Simulation summary

With HSE06, we obtain for Mo on the In site in cubic InAl3P4 in P-43m, No. 215 (ordered alloy) a nearest-neighbor Mo-P distance (charge state +1) of 2.38 Å, an off-centre displacement of the Mo atom at charge +1 of 0.02 Å, a nearest-neighbor Mo-P distance (charge state 0) of 2.42 Å, an off-centre displacement of the Mo atom at charge 0 of 0.08 Å, a nearest-neighbor Mo-P distance (charge state -1) of 2.46 Å and an off-centre displacement of the Mo atom at charge -1 of 0.01 Å.
With HSE06, we obtain for Mo on the Ga site in cubic Ga3AlP4 in P-43m, No. 215 (ordered alloy) a nearest-neighbor Mo-P distance (charge state +1) of 2.37 Å, an off-centre displacement of the Mo atom at charge +1 of 0.01 Å, a nearest-neighbor Mo-P distance (charge state 0) of 2.36 Å, an off-centre displacement of the Mo atom at charge 0 of 0.01 Å, a nearest-neighbor Mo-P distance (charge state -1) of 2.35 Å and an off-centre displacement of the Mo atom at charge -1 of 0.02 Å.